Calculated properties

RaIBr in P-62m was studied in HSE06 hybrid DFT, where its calculated band gap equals 4.6 eV.

Li2SeCl6 in P4_2/mnm was studied in HSE06 hybrid DFT, where its calculated band gap equals 3.3 eV.

(CNCl)3(CO2) in Pmm2 was studied in r2SCAN meta-GGA, where its calculated band gap equals 6.4 eV.

cubic PbTiO3 was studied in HSE06 hybrid DFT, where its calculated band gap equals 2.7 eV.

Within PBE0, KCO2F in P2_1/m is found to have a calculated band gap of 7.8 eV.

Within HSE06 with spin-orbit coupling, HfTaNbO7 in P1 is found to have a calculated band gap of 3.7 eV.

Y3Mg2N4Cl in P-3m1 was studied in HSE06 hybrid DFT, where its calculated band gap equals 0.1 eV.

Within r2SCAN+rVV10, PaON in F-43m is found to have a calculated band gap of 2.4 eV.

Within DFT (PBE), orthorhombic Bi2Se3 in Pnma is found to have a calculated band gap of 0.9 eV. In experiments on Bi2Se3 (tetradymite, R-3m), the band gap is 0.27 eV (298 K).

Pb2SeF2 in P-3m1 was studied in r2SCAN+rVV10, where its calculated band gap equals 2.0 eV.

Within an optimally tuned hybrid with spin-orbit coupling, B2 TlBr is found to have a calculated band gap of 2.3 eV. Experiment gives it a band gap of 2.68 eV (CsCl type).

infinite-layer CaCuO2 was studied in HSE06 hybrid DFT, where its calculated band gap equals 2.4 eV. Measurements on it find a band gap of 1.5 eV.

ScRhTe in F-43m was studied in HSE06 hybrid DFT, where its calculated band gap equals 1.0 eV.

Within HSE06 hybrid DFT, Lu2BeO4 in I4/mmm is found to have a calculated band gap of 4.0 eV.

Within HSE06 hybrid DFT, NaCa2Ta3O10 in I-4m2 is found to have a calculated band gap of 3.7 eV.

Within HSE06+D3, InTaOBr4 in C2 is found to have a calculated band gap of 1.4 eV.

Within HSEsol, wurtzite AlAs in P63mc is found to have a calculated band gap of 2.3 eV. Measurements on AlAs (F-43m) find a band gap of 2.16 eV (approximate).

Mn3Fe2Se6 in P31m was studied in HSE06 hybrid DFT, where its calculated band gap equals 1.6 eV.

Sr2Lu6O11 in Cmcm was studied in HSE06 hybrid DFT, where its calculated band gap equals 3.0 eV.

NaTlTc2O8 in I-4 was studied in an optimally tuned hybrid with spin-orbit coupling, where its calculated band gap equals 4.2 eV.

Within r2SCAN meta-GGA, LuPd2Pb in Pnma is found to have a calculated band gap of 0.0 eV.

α-MoCl3 was studied in r2SCAN+rVV10, where its calculated band gap equals 2.1 eV.

Within r2SCAN meta-GGA, BaPbHgF6 in P-6 is found to have a calculated band gap of 3.5 eV.

Within r2SCAN meta-GGA, La5Re2O12 in Cmmm is found to have a calculated band gap of 0.0 eV.